| Formula | Symmetry | Method | Formation energy [eV/atom] | measured |
|---|---|---|---|---|
| monoclinic scandium cobalt germanide (Sc2CoGe2) | C2/m | DFT-r2SCAN | -0.8 | - |
| β′-arsenic(III) telluride | - | r2SCAN+D4 | 0.0 | As2Te3 (C2/m): formation enthalpy -9 kcal/mol, or -0.0781 eV/atom (298 K) |
| AgCu2SbS4 | I-42m | optB86b-vdW | -0.2 | - |
| La2InTe | Fm-3m | DFT-r2SCAN | -0.9 | - |
| alpha-cesium monoantimonide | - | DFT-HSE06 | -0.5 | - |
| tetragonal copper mercury oxide (Cu2HgO2) | P43212 | DFT-r2SCAN | -0.4 | - |
| Sc2ZrCo | Pnma | DFT-r2SCAN | -0.1 | - |
| VO2(B) | C2/m | r2SCANh | -2.7 | VO2 (P21/c): formation enthalpy -717.6 kJ/mol (298.15 K) |
| InB3O6 | C2 | DFT-r2SCAN | -2.4 | - |
| tetragonal ordered Cd0.5Zn0.5SiP2 | I-4 | DFT-HSE06 | -0.3 | - |
| tetragonal YAu2Zn9 intermetallic | I41/amd | DFT-r2SCAN | -0.3 | - |
| Ba3Al10TiO20 | C2/m | DFT-r2SCAN | -3.3 | - |